- YPt5 (P6/mmm): DFT (r2SCAN) net spin moment 0.0 μ_B/atom
- calcite-type InBO<sub>3</sub> (R-3c): r2SCAN+rVV10 computed smallest direct gap 4.08 eV
- tetragonal Cu<sub>2</sub>AuAsTe<sub>4</sub> (I-42m), (100) slab: r2SCAN+rVV10 surface formation energy 0.4 J m⁻²
- monoclinic CdSnBr<sub>4</sub> (C2/m): r2SCAN+rVV10 (on a learned potential's structures, which DFT didn't relax again where its forces were small, with any size correction from that potential's own relaxations) (remark: here with no correction for the supercell's size) diffusion barrier of bromine vacancies along the easiest route 0.399 eV
- cubic Co<sub>2</sub>MnSn (Fm-3m): DFT (r2SCAN) minimum anti-site pair energy 0.79 eV
- zinc blende CdSe (F-43m), Zn in an interstitial position: the study of a defect (r2SCAN, against HSE06's band edges) energy of formation of the defect with the Fermi energy at the gap centre, in the growth limit that favours it 0.26 eV, interstitial E<sub>f</sub> at E<sub>F</sub> = E<sub>g</sub>/2 (elemental chemical potential) 0.09 eV
- monoclinic Ba<sub>2</sub>Ag<sub>3</sub>In (Cm): DFT (PBEsol) enthalpy of formation -0.3 eV atom⁻¹
- orthorhombic CaPdCu (Imma), (103) slab: DFT (r2SCAN) work function φ 3.2 eV
- orthorhombic La<sub>2</sub>Pt<sub>3</sub>Sn<sub>5</sub> (Cmc2<sub>1</sub>): DFT (r2SCAN) atomic volume 23 Å³ per atom
- RhNb15N16 (Fmm2), no spin: DFT (r2SCAN) theoretical density 8.34 g/cm³, cohesive energy 6.76 eV atom⁻¹, DOS(E<sub>F</sub>) 0.227 per eV per atom
- orthorhombic Ca<sub>2</sub>ZnO<sub>3</sub> (Cmc2<sub>1</sub>): a fit to the RPA's screening (on r2SCAN's bands) inverse screening radius 1.36 Å⁻¹
- rhombohedral Mg<sub>17</sub>Zn<sub>9</sub>MoO<sub>27</sub> (R3m): hybrid DFT (HSE06) computed E<sub>g</sub> 0.2 eV
- tetragonal LuAg<sub>4</sub> (I4/m): DFT (r2SCAN) theoretical density 10.82 g/cm³, energy above the convex hull of competing phases -15 meV/atom, cohesive energy 3.36 eV atom⁻¹, DOS(E<sub>F</sub>) 0.32 per eV per atom
- Pb31MnSe32 (Pm-3m): r2SCAN+rVV10 maximum local magnetic moment 4.53 μ_B, magnetisation μ<sub>0M</sub> 0.00 T, energy change from FM to the most stable non-FM ordering -3 meV per magnetic atom
- Ca(OH)<sub>2</sub>-II, (10-1) slab: DFT (r2SCAN) surface formation energy 0.5 J m⁻²; vs observed: Ca(OH)2 (P-3m1): mean surface energy 1.18 J/m² (296 K, total surface energy, heat of solution)
- orthorhombic Sr<sub>2</sub>Ag<sub>5</sub>In<sub>3</sub> (Ibam): DFT (r2SCAN) bulk modulus K 52 GPa
- ZrPt4Ga6 (P-6m2): DFT (r2SCAN) atomic volume 16 Å³ per atom
- rhombohedral YTi<sub>4</sub>N<sub>5</sub> (R-3m), (10-17) slab: DFT (r2SCAN) surface formation energy 1.5 J m⁻²
- tetragonal Rb<sub>3</sub>Li(O<sub>2</sub>)<sub>4</sub> (I4/mmm), (211) slab: DFT (r2SCAN) surface formation energy 0.2 J m⁻²
- FeCo4Al3 (Im-3m), (211) surface: DFT (r2SCAN) surface formation energy 2.7 J m⁻²
- PdSi15C16 (I-42m): DFT (r2SCAN) enthalpy of formation -0.1 eV atom⁻¹
- tetragonal Zr<sub>2</sub>Ge (I4/mcm): DFT (LDA) atomic volume 19 Å³ per atom
- trigonal Cu<sub>2</sub>Zn (P-3m1): rev-vdW-DF2 enthalpy of formation 0.0 eV atom⁻¹
- tetragonal MgHgZn<sub>2</sub>S<sub>4</sub> (I-42m): G0W0 with spin-orbit coupling computed E<sub>g</sub> 3.0 eV